Calculated properties

HSE06 hybrid DFT run on an O vacancy near the interface of amorphous HfO2 on amorphous Al2O3, 4.1 Å into the amorphous HfO2 from interface 1, at a site bonded to 3 Hf (remark: one site in one model; the glass itself may hold the carrier; this method missed its lab check; includes rebonding) finished: vertical level above valence band of amorphous HfO2 (charge -2 to -1) = 4.11 eV, relaxation energy after the vertical transition (charge -2 to -1) = 0.98 eV, mass-weighted displacement ΔQ between the charge states (-1/-2) = 5.7 amu^½ Å
HSE06 on r2SCAN geometries run on amorphous Ga-Zn oxide (Ga:Zn = 1:5), Zn atom (bonded to 4 O; 2.46 Å from the defect) at interstitial H (charge +1; as a hydroxyl; nearest metals Zn at 2.5 Å, Ga at 2.5 Å, Zn at 2.5 Å, Zn at 2.6 Å and Zn at 2.7 Å) (remark: such values missed their lab check; a learned potential made the glass) finished: quadrupole coupling C_Q of ⁶⁷Zn = 25.0 MHz
HISS run on an O vacancy near the interface of amorphous ZrO2 on amorphous SiO2, 0.3 Å into the amorphous ZrO2 from interface 1 (remark: one site in one model; a metastable level in HSE06; the same calculation in HSE06 missed its lab check) finished: transition level above valence band of amorphous ZrO2 (+1/0) = 3.05 eV
r2SCAN+rVV10 run on one Ta atom adsorbed on the Ir(111) slab with an applied equibiaxial tensile strain of 3% finished: distance to the nearest Ir atom (at the easiest hop's saddle) = 2.32 Å, height above the clean surface's outermost atom (at the easiest hop's saddle) = 1.66 Å, Bader charge (at the easiest hop's saddle) = 1.24 e, magnitude of its Hirshfeld spin moment (at the easiest hop's saddle) = 0.00 μB
ωB97M-V/C-PCM//B3LYP-D4 with no outer waters and a literature proton hydration energy run on protolytic equilibrium [WO(C6H4O2)(C6H5O2)(OH)] ⇌ [WO(C6H4O2)2(OH)]⁻ + H⁺ in aqueous medium, ligand, in any protonation state: catecholate (remark: the same calculation in ωB97M-V/SMD missed its lab check) finished: pKa at 25 °C = -4.0
r2SCAN+rVV10 run on a 6-atom Sb cluster on Ag(111), lowest flat-lying form finished: shortest Sb-Sb distance within the cluster = 2.84 Å, shortest distance to a surface Ag atom = 2.81 Å, net Bader charge on the cluster = 0.24 e, net Hirshfeld spin moment on the cluster = 0.0 μB, adhesion energy against the free cluster frozen in this shape (positive if bound) = 8.64 eV
BEEF-vdW on rev-vdW-DF2 geometries run on pristine (100) face of TiN, ordered monolayer of the alcohol C10H5F17O (R-OH → RO* + ½ H2, R = 1H,1H,2H,2H-perfluorodecyl), molecules packed at 3.74 per nm², 2 to a cell (remark: not checked against measurements) finished: reaction energy per molecule (from the uncoated surface and the gas, negative if favourable) = -2.05 eV, work function of the uncoated surface = 3.14 eV
PBE0-D3(BJ)/SMD//B3LYP-D4 run on hydrolysis of the In–As bond in the InAs cluster model In(OH)2(H2O)-AsH2 by H2O in aqueous solution, hydrolyzed in pure water, 4 more waters included explicitly (remark: this method missed its lab check; in ωB97M-V/SMD it lies below a neighboring minimum, so is no barrier from that side; includes the metal's uptake of water; the metal may hold too few waters) finished: Gibbs energy of the second transition state relative to the separated reactants (In-As breaks, 25 °C) = 49.9 kJ/mol